Simulation summary

Task: estimate the ωB97M-V/SMD//B3LYP-D4 result for SiH2(OH)–PH2 in aqueous solution (unreacted, with the bond to be attacked shown as a dash).
Answer: Si-P WBO (bond to leaving group) 0.98, IAO-derived charge of the silicon center 1.01 e, charge of the departing P atom in the intrinsic atomic orbital basis -0.17 e, energy of the highest occupied molecular orbital -9.436 eV and LUMO energy (may be a diffuse state) 1.012 eV

Task: estimate the ωB97M-V/SMD//B3LYP-D4 result for the intermediate in the aqueous cleavage of the Si-P bond of SiH2(OH)-PH2 (a cluster model of phosphorus-doped silicon) by HF2⁻ (3 further explicit waters, etchant at 1 mol/L, associative path; at this point: adduct).
Answer: Si-P WBO (bond to leaving group) 0.91, IAO-derived charge of the silicon center 1.06 e, charge of the departing P atom in the intrinsic atomic orbital basis -0.22 e and Wiberg bond order of the new Si–F bond 0.43

Task: estimate the ωB97M-V/SMD//B3LYP-D4 result for the first transition state in the aqueous oxidation of the Si-P bond of SiH2(OH)-PH2 (a cluster model of phosphorus-doped silicon) by HO2⁻ (3 further explicit waters, etchant at 1 mol/L, multistep oxidation; at this point: Si-O forms).
Answer: Si-P WBO (bond to leaving group) 0.93, IAO-derived charge of the silicon center 1.01 e, charge of the departing P atom in the intrinsic atomic orbital basis -0.19 e and Wiberg index of the developing Si···O bond 0.13

Task: estimate the ωB97M-V/SMD//B3LYP-D4 result for the first transition state in the aqueous oxidation of the Si-P bond of SiH2(OH)-PH2 (a cluster model of phosphorus-doped silicon) by H2O2 (3 further explicit waters, etchant at 1 mol/L, multistep oxidation; at this point: Si-O forms and H transfer).
Answer: Si-P WBO (bond to leaving group) 0.87, IAO-derived charge of the silicon center 1.03 e, charge of the departing P atom in the intrinsic atomic orbital basis -0.21 e and Wiberg index of the developing Si···O bond 0.33

Q: What does ωB97M-V/SMD//B3LYP-D4 give for the first transition state in the aqueous cleavage of the Si-P bond of SiH2(OH)-PH2 (a cluster model of phosphorus-doped silicon) by OH⁻ (3 further explicit waters, etchant at 1 mol/L, associative path; at this point: Si-O forms)?
A: The Si-P WBO (bond to leaving group) is 0.94, the IAO-derived charge of the silicon center is 1.01 e, the charge of the departing P atom in the intrinsic atomic orbital basis is -0.19 e and the Wiberg index of the developing Si···O bond is 0.08.